Computed values

formula & space group & method & result \\
\hline
ThIrSb & F-43m & r²SCAN with spin-orbit coupling & r²SCAN spin-splitting energy ΔE at the CBM 0.000 meV; VB-edge spin splitting Δv from r2SCAN 14 meV; CBM Rashba splitting parameter calculated with r²SCAN 0.00 eV Å; ΔE_valley (VBM, r2SCAN) 0.000 meV \\
Ca2Cu2K & P-6m2, #187 & r2SCAN meta-GGA & electrical resistivity of a square nanowire 8 nm wide at 300 K (r2SCAN) 21.3 uOhm cm \\
CrMnTe2 & P4_2/mmc, #131 & r²SCAN+rVV10 & average volume per atom 30 A^3/atom \\
RbAgTe & P4/nmm & HSE06 hybrid DFT & calculated band gap Eg 1.7 eV \\